Calculated properties

PBEsol gives monolayer MoSe2 with an adsorbed W_3 cluster (most stable structure located, not reacted with the substrate) (remark: the same calculation in r2SCAN+rVV10 missed its lab check; rests on an intact structure that is metastable against reacting with the surface; the flat form isn't level) an island binding energy per atom with respect to well-separated adatoms (> 0 if bound) of 2.69 eV, a detachment energy of one atom to an isolated adatom of 4.58 eV, a per-atom energy with the bulk metal as zero of 4.51 eV and a per-atom atomization energy of the supported cluster, to free atoms and the bare surface of 4.63 eV.
rev-vdW-DF2 gives monolayer WSe2 with an adsorbed Mn_2 cluster (most stable structure located, not reacted with the substrate) (remark: the same calculation in r2SCAN+rVV10 missed its lab check) an island binding energy per atom with respect to well-separated adatoms (> 0 if bound) of 0.49 eV, a detachment energy of one atom to an isolated adatom of 0.98 eV and a per-atom atomization energy of the supported cluster, to free atoms and the bare surface of 0.94 eV.
rev-vdW-DF2 gives a cluster of 5 Pt atoms on the bare MgO(100) surface (most stable structure located, not reacted with the substrate) (remark: the same calculation in r2SCAN+rVV10 missed its lab check) an island binding energy per atom with respect to well-separated adatoms (> 0 if bound) of 1.36 eV, a detachment energy of one atom to an isolated adatom of 2.18 eV, a per-atom energy with the bulk metal as zero of 1.89 eV and a dissociation energy into adsorbed 3-atom and 2-atom clusters of 3.13 eV.
r²SCAN+rVV10 predicts that a supported In_3 cluster on bare m-HfO2(-111) (most stable structure located, not reacted with the substrate) (remark: this method missed its lab check) has an island binding energy per atom with respect to well-separated adatoms (> 0 if bound) of 0.41 eV, a detachment energy of one atom to an isolated adatom of 0.78 eV and a per-atom atomization energy of the supported cluster, to free atoms and the bare surface of 1.95 eV.
PBEsol gives 2-atom Rh cluster on the Al(111) surface (lowest-energy structure found, surface reactions included) (remark: the same calculation in r2SCAN+rVV10 missed its lab check; it reacts with the surface, and a lower structure may well be missing) an island binding energy per atom with respect to well-separated adatoms (> 0 if bound) of 0.10 eV, a per-atom energy with the bulk metal as zero of 0.14 eV and a per-atom atomization energy of the supported cluster, to free atoms and the bare surface of 6.53 eV.
HSE06+D3(BJ)//r²SCAN+rVV10 predicts that Pt_2 on hydroxylated α-Al2O3(0001) (15.3 bridging OH nm⁻²) (most stable structure located, not reacted with the substrate) (remark: the same calculation in r2SCAN+rVV10 missed its lab check) has an island binding energy per atom with respect to well-separated adatoms (> 0 if bound) of 0.67 eV, a detachment energy of one atom to an isolated adatom of 1.35 eV and a per-atom atomization energy of the supported cluster, to free atoms and the bare surface of 2.46 eV.
HSE06+D3(BJ)//r²SCAN+rVV10 predicts that Mg6 cluster on H-terminated Si(111) (one H per top Si atom) (most stable structure located, not reacted with the substrate) (remark: the same calculation in r2SCAN+rVV10 missed its lab check; a larger cell may hold a lower, longer shape) has an island binding energy per atom with respect to well-separated adatoms (> 0 if bound) of 0.32 eV and a per-atom atomization energy of the supported cluster, to free atoms and the bare surface of 0.62 eV.
HSE06+D3(BJ)//r²SCAN+rVV10 predicts that a 2-atom Mo cluster on α-cristobalite SiO2(101) with 4.9 Cl per nm² (lowest form found, unreacted with the surface) (remark: the same calculation in r2SCAN+rVV10 missed its lab check; rests on an intact structure that is metastable against reacting with the surface) has an island binding energy per atom with respect to well-separated adatoms (> 0 if bound) of 1.10 eV, a detachment energy of one atom to an isolated adatom of 2.20 eV and a per-atom atomization energy of the supported cluster, to free atoms and the bare surface of 1.49 eV.
r²SCAN+rVV10 predicts that a 5-atom Ta cluster on a free monolayer of MoS2, with one top S in 16 missing (lowest form found, unreacted with the surface) (remark: this method missed its lab check; each separated part has a vacancy of its own; rests on an intact structure that is metastable against reacting with the surface) has an island binding energy per atom with respect to well-separated adatoms (> 0 if bound) of -0.35 eV, a detachment energy of one atom to an isolated adatom of -0.54 eV and a dissociation energy into adsorbed 3-atom and 2-atom clusters of 0.72 eV.
HSE06+D3(BJ)//r²SCAN+rVV10 gives a 4-atom Ru cluster on monolayer h-BN (lowest form found, unreacted with the surface) (remark: the same calculation in r2SCAN+rVV10 missed its lab check; the program warned about an electronic state) an island binding energy per atom with respect to well-separated adatoms (> 0 if bound) of 1.65 eV, a per-atom atomization energy of the supported cluster, to free atoms and the bare surface of 2.42 eV and a dissociation energy into adsorbed 2-atom and 2-atom clusters of 3.70 eV.
r²SCAN+rVV10 gives a cluster of 6 Pd atoms on the bare AlN(10-10) surface (most stable structure located, not reacted with the substrate) (remark: this method missed its lab check; a larger cell may hold a lower, longer shape) an island binding energy per atom with respect to well-separated adatoms (> 0 if bound) of 0.57 eV, a detachment energy of one atom to an isolated adatom of 0.84 eV, a per-atom atomization energy of the supported cluster, to free atoms and the bare surface of 3.62 eV, a dissociation energy into adsorbed 4-atom and 2-atom clusters of 1.42 eV and a dissociation energy into adsorbed 3-atom and 3-atom clusters of 1.58 eV.
r²SCAN+rVV10 gives a 2-atom Sn cluster on bare cubic TaN(100), distorted (lowest form found, unreacted with the surface) (remark: this method missed its lab check; the slab's magnetism may be an artefact; a soft, vacancy-free slab, unlike the real crystal) an island binding energy per atom with respect to well-separated adatoms (> 0 if bound) of -0.03 eV, a detachment energy of one atom to an isolated adatom of -0.06 eV and a per-atom atomization energy of the supported cluster, to free atoms and the bare surface of 3.52 eV.
r²SCAN+rVV10 gives 5-atom Ir cluster on the Ta(110) surface (most stable structure located, not reacted with the substrate) (remark: this method missed its lab check) an island binding energy per atom with respect to well-separated adatoms (> 0 if bound) of -0.13 eV, a detachment energy of one atom to an isolated adatom of -0.12 eV, a per-atom energy with the bulk metal as zero of -0.72 eV, a per-atom atomization energy of the supported cluster, to free atoms and the bare surface of 8.30 eV and a dissociation energy into adsorbed 3-atom and 2-atom clusters of 0.17 eV.
RPBE gives a 3-atom Pt cluster on Co(0001) (lowest form found, unreacted with the surface) (remark: the same calculation in r2SCAN+rVV10 missed its lab check) an island binding energy per atom with respect to well-separated adatoms (> 0 if bound) of 0.26 eV, a detachment energy of one atom to an isolated adatom of 0.58 eV, a per-atom energy with the bulk metal as zero of 0.17 eV and a per-atom atomization energy of the supported cluster, to free atoms and the bare surface of 4.66 eV.
r²SCAN+rVV10 predicts that a cluster of 4 Ag atoms on the bare ZrN(100) surface (most stable structure located, not reacted with the substrate) (remark: this method missed its lab check; a larger cell may hold a lower, longer shape) has an island binding energy per atom with respect to well-separated adatoms (> 0 if bound) of 0.32 eV, a detachment energy of one atom to an isolated adatom of 0.67 eV, a per-atom energy with the bulk metal as zero of 0.73 eV, a per-atom atomization energy of the supported cluster, to free atoms and the bare surface of 2.44 eV and a dissociation energy into adsorbed 2-atom and 2-atom clusters of 0.92 eV.
PBEsol predicts that 3-atom Au cluster on the W(110) surface (most stable structure located, not reacted with the substrate) (remark: the same calculation in r2SCAN+rVV10 missed its lab check) has an island binding energy per atom with respect to well-separated adatoms (> 0 if bound) of 0.05 eV, a detachment energy of one atom to an isolated adatom of 0.08 eV, a per-atom energy with the bulk metal as zero of -0.44 eV and a per-atom atomization energy of the supported cluster, to free atoms and the bare surface of 4.17 eV.
r²SCAN+rVV10 predicts that a 2-atom Rh cluster on Cu(111) (lowest form found, unreacted with the surface) (remark: this method missed its lab check) has an island binding energy per atom with respect to well-separated adatoms (> 0 if bound) of 0.56 eV, a detachment energy of one atom to an isolated adatom of 1.11 eV, a per-atom energy with the bulk metal as zero of 1.76 eV and a per-atom atomization energy of the supported cluster, to free atoms and the bare surface of 4.02 eV.
r²SCAN+rVV10 predicts that Ag6 cluster adsorbed on the bare WC(0001) surface with W termination (most stable structure located, not reacted with the substrate) (remark: this method missed its lab check; a larger cell may hold a lower, longer shape) has an island binding energy per atom with respect to well-separated adatoms (> 0 if bound) of 0.06 eV, a detachment energy of one atom to an isolated adatom of 0.15 eV, a per-atom energy with the bulk metal as zero of 0.00 eV, a per-atom atomization energy of the supported cluster, to free atoms and the bare surface of 3.17 eV, a dissociation energy into adsorbed 4-atom and 2-atom clusters of 0.39 eV and a dissociation energy into adsorbed 3-atom and 3-atom clusters of 0.42 eV.
rev-vdW-DF2 gives a 3-atom Ti cluster on bare GaN(10-10) (lowest form found, unreacted with the surface) (remark: the same calculation in r2SCAN+rVV10 missed its lab check; rests on an intact structure that is metastable against reacting with the surface) an island binding energy per atom with respect to well-separated adatoms (> 0 if bound) of 0.06 eV, a per-atom energy with the bulk metal as zero of 0.46 eV and a per-atom atomization energy of the supported cluster, to free atoms and the bare surface of 4.92 eV.
PBEsol gives 4-atom Pt cluster on the Ti(0001) surface (most stable structure located, not reacted with the substrate) (remark: the same calculation in r2SCAN+rVV10 missed its lab check; includes a change of the slab's own moment; a larger cell may hold a lower, longer shape; the program warned about an electronic state; the slab's magnetism may be an artefact) an island binding energy per atom with respect to well-separated adatoms (> 0 if bound) of -0.06 eV, a detachment energy of one atom to an isolated adatom of -0.06 eV, a per-atom energy with the bulk metal as zero of -1.44 eV, a per-atom atomization energy of the supported cluster, to free atoms and the bare surface of 7.85 eV and a dissociation energy into adsorbed 2-atom and 2-atom clusters of 0.07 eV.
r²SCAN+rVV10 gives a 3-atom Ag cluster on bare TiN(100) (lowest form found, unreacted with the surface) (remark: this method missed its lab check) an island binding energy per atom with respect to well-separated adatoms (> 0 if bound) of 0.42 eV, a detachment energy of one atom to an isolated adatom of 0.86 eV, a per-atom energy with the bulk metal as zero of 1.18 eV and a per-atom atomization energy of the supported cluster, to free atoms and the bare surface of 1.99 eV.
PBEsol predicts that a cluster of 5 Ru atoms on a single layer of 1T-PtSe2 (most stable structure located, not reacted with the substrate) (remark: the same calculation in r2SCAN+rVV10 missed its lab check; rests on an intact structure that is metastable against reacting with the surface) has an island binding energy per atom with respect to well-separated adatoms (> 0 if bound) of 1.06 eV, a detachment energy of one atom to an isolated adatom of 1.36 eV, a per-atom energy with the bulk metal as zero of 2.74 eV and a per-atom atomization energy of the supported cluster, to free atoms and the bare surface of 5.03 eV.
PBEsol predicts that a 3-atom Ag cluster on Ru(0001), with a quarter layer of O in hcp hollows (2×2) (lowest form found, unreacted with the surface) (remark: the same calculation in r2SCAN+rVV10 missed its lab check) has an island binding energy per atom with respect to well-separated adatoms (> 0 if bound) of 0.19 eV, a detachment energy of one atom to an isolated adatom of 0.41 eV, a per-atom energy with the bulk metal as zero of 0.39 eV and a per-atom atomization energy of the supported cluster, to free atoms and the bare surface of 2.70 eV.
HSE06+D3(BJ)//r²SCAN+rVV10 gives a 6-atom Al cluster on bare Ge(100), with buckled dimers (p(2×2)) (lowest form found, unreacted with the surface) (remark: the same calculation in r2SCAN+rVV10 missed its lab check; may include a change of the surface itself; a larger cell may hold a lower, longer shape; the flat form isn't level) an island binding energy per atom with respect to well-separated adatoms (> 0 if bound) of 0.58 eV, a per-atom atomization energy of the supported cluster, to free atoms and the bare surface of 3.43 eV and a dissociation energy into adsorbed 4-atom and 2-atom clusters of 0.05 eV.
PBEsol gives a 2-atom Sb cluster on bare tetragonal W2N(001), of the β-Mo2N type (lowest form found, unreacted with the surface) (remark: the same calculation in r2SCAN+rVV10 missed its lab check; the surface is metastable, as it has a lower form) an island binding energy per atom with respect to well-separated adatoms (> 0 if bound) of -1.16 eV, a detachment energy of one atom to an isolated adatom of -2.32 eV and a per-atom atomization energy of the supported cluster, to free atoms and the bare surface of 4.08 eV.
HSE06+D3(BJ)//r²SCAN+rVV10 predicts that a 2-atom Ir cluster on monolayer 1T-SnS2 (lowest form found, including any reaction with the surface) (remark: the same calculation in r2SCAN+rVV10 missed its lab check; it reacts with the surface, and a lower structure may well be missing) has an island binding energy per atom with respect to well-separated adatoms (> 0 if bound) of 0.94 eV and a per-atom atomization energy of the supported cluster, to free atoms and the bare surface of 6.35 eV.
r²SCAN+rVV10 predicts that a cluster of 5 Ag atoms on a single layer of 1T-HfS2 (most stable structure located, not reacted with the substrate) (remark: this method missed its lab check) has an island binding energy per atom with respect to well-separated adatoms (> 0 if bound) of 0.46 eV, a detachment energy of one atom to an isolated adatom of 0.55 eV, a per-atom energy with the bulk metal as zero of 1.23 eV, a per-atom atomization energy of the supported cluster, to free atoms and the bare surface of 1.94 eV and a dissociation energy into adsorbed 3-atom and 2-atom clusters of 1.13 eV.
HSE06+D3(BJ)//r²SCAN+rVV10 gives a 2-atom Cu cluster on bare InP(110) (lowest form found, unreacted with the surface) (remark: the same calculation in r2SCAN+rVV10 missed its lab check; an atom lies within the surface; includes the cost of raising sunken adatoms to the surface; rests on an intact structure that is metastable against reacting with the surface) an island binding energy per atom with respect to well-separated adatoms (> 0 if bound) of 0.51 eV and a detachment energy of one atom to an isolated adatom of 1.02 eV.
r²SCAN+rVV10 predicts that a 3-atom iridium cluster adsorbed on the hydrogen-passivated 4H-SiC(0001) surface (one H per outermost Si) (lowest-energy structure found, surface reactions included) (remark: this method missed its lab check; it reacts with the surface, and a lower structure may well be missing) has an island binding energy per atom with respect to well-separated adatoms (> 0 if bound) of 0.83 eV, a per-atom energy with the bulk metal as zero of 2.00 eV and a per-atom atomization energy of the supported cluster, to free atoms and the bare surface of 5.58 eV.
r²SCAN+rVV10 gives a 4-atom Cu cluster on β-Si3N4(0001) with 6.0 Si-H and 6.0 NH per nm² (most stable structure located, not reacted with the substrate) (remark: this method missed its lab check; rests on an intact structure that is metastable against reacting with the surface) an island binding energy per atom with respect to well-separated adatoms (> 0 if bound) of 1.27 eV, a detachment energy of one atom to an isolated adatom of 1.94 eV, a per-atom energy with the bulk metal as zero of 1.97 eV, a per-atom atomization energy of the supported cluster, to free atoms and the bare surface of 2.16 eV and a dissociation energy into adsorbed 2-atom and 2-atom clusters of 0.95 eV.
rev-vdW-DF2 gives a cluster of 4 Au atoms on the bare GaAs(110) surface (most stable structure located, not reacted with the substrate) (remark: the same calculation in r2SCAN+rVV10 missed its lab check; the flat form isn't level) an island binding energy per atom with respect to well-separated adatoms (> 0 if bound) of 0.50 eV, a detachment energy of one atom to an isolated adatom of 0.44 eV, a per-atom energy with the bulk metal as zero of 0.63 eV, a per-atom atomization energy of the supported cluster, to free atoms and the bare surface of 2.74 eV and a dissociation energy into adsorbed 2-atom and 2-atom clusters of 0.20 eV.
RPBE gives 2-atom Ru cluster on the Ir(111) surface (most stable structure located, not reacted with the substrate) (remark: the same calculation in r2SCAN+rVV10 missed its lab check) an island binding energy per atom with respect to well-separated adatoms (> 0 if bound) of 0.28 eV, a detachment energy of one atom to an isolated adatom of 0.57 eV, a per-atom energy with the bulk metal as zero of 1.39 eV and a per-atom atomization energy of the supported cluster, to free atoms and the bare surface of 4.59 eV.